Task: estimate the DFT-PBEsol result for Ag5 Cu1 In2 [Pmm2].
Answer: DOS within ~0.2 eV of E_F 0.320 states/eV per atom